| compound | symmetry | theory | remark | mixing energy relative to Ga3PO7 and Ga3BiO7 in the R3m structure [meV/atom] |
|---|---|---|---|---|
| Ga6BiPO14 | R3m | GFN1-xTB (tight binding) | doubtful: the cell and its end members may not have kept one structure | 9.940 |